Simulation summary

Q: What does r2SCAN+rVV10 give for one triplet O2 molecule in a-La₂Si₂O₇ (at the transition state in the bottleneck of one cell, centered 1.75 Å from the nearest atom of the unperturbed glass, shortest contact O···O 2.45 Å) (remark: a learned potential made the glass; bonds of the glass change; the search can miss sites where the gas takes an electron or reacts; the barrier is only a lower bound for its path; a lower path may be missing)?
A: The maximum guest harmonic frequency in the frozen-host approximation is 1470 cm^-1, the rigid-host harmonic frequency ω of guest mode 2 (in descending order of frequency) is 300 cm^-1, the harmonic vibrational frequency of the guest's 3rd highest mode with the glass atoms frozen is 250 cm^-1, the 4th highest harmonic vibrational wavenumber of the guest in the rigid glass is 160 cm^-1 and the 5th highest harmonic vibrational wavenumber of the guest in the rigid glass is 120 cm^-1.